crystal & case & method & remark & E_a for desorption of the gaseous product (Arrhenius, 250 °C) [eV] & log10 of the first-order rate constant for desorption of the gaseous product in s⁻¹ at 250 °C \\
\hline
methylated amorphous SiO2 with 2.8 × 10¹⁴ Si-CH3/cm² and 1.4 × 10¹⁴ OH/cm² (SiOCH model) & reaction [C4H12NSi]* + Ru(tmm)(CO)3 → [C4H12NSi]Ru(tmm)(CO)2* + CO (Ru(tmm)(CO)3 = tricarbonyl(trimethylenemethane)ruthenium) at a full inhibitor layer of bis(dimethylamino)dimethylsilane (bound by SiMe2(NMe2)2 + H* → SiC4H12N* + C2H7N; 0.7 per nm²), at a gas pressure of 10 Pa, in a 1.45 nm² simulation cell & transition-state theory on rev-vdW-DF2//r2SCAN+rVV10 & not checked against measurements; one patch of a glass that a learned potential made; the slab may have a lower form; with estimated vibrations & 0.13 & 12.7 \\